Computed values

* amorphous-phase InGaZnO₄, O vacancy (charge +1; the missing O was bonded to 3 In and 1 Ga; nearest metals In at 2.1 Å, In at 2.2 Å, In at 2.3 Å, Ga at 2.3 Å and Ga at 3.3 Å): HSE06 on r2SCAN geometries (remark: not checked against measurements; a learned potential made the glass; it may ionize in a larger cell; this form is never the stable one in HSE06) standard deviation of the whole ESR pattern from In, Ga and H hyperfine splittings 220.0 mT, standard deviation of the whole ESR pattern from In, Ga and H hyperfine splittings (without the nucleus that adds most) 96.5 mT, participation ratio of the spin (as a share of a cell of about 170 atoms) 0.072